First-principles data

## triclinic ordered CaBr3.5Cl0.5 in P1
HSE06 hybrid DFT results
remark: doubtful: it includes the strain energy of another functional's geometry
ΔH_mix relative to CaCl4 (P-1) and CaBr4 (P-1): 26.41 meV atom⁻¹